Within r2SCAN, an In vacancy near the pseudomorphic In₀.₅Ga₀.₅As/InP(001) interface (d = 6.7 Å from interface 1 into InP, NN: 4 P) (remark: one site in one model; one charge is only metastable; the same calculation in HSE06 missed its lab check) is found to have a transition level above valence band of In0.5Ga0.5As (-2/-3) of 0.28 eV.
an As vacancy with added F near the interface of Al₂O₃ on cation-terminated In₀.₅Ga₀.₅As(001) (depth 4.9 Å in In₀.₅Ga₀.₅As from interface 1, upper cation-terminated In₀.₅Ga₀.₅As(001)/Al₂O₃ interface) was studied in HSE06 (remark: one site in one model; one charge is only metastable; includes a wider rearrangement of the stack; this method missed its lab check), where its transition level above valence band of In0.5Ga0.5As (+2/+1) equals 0.70 eV.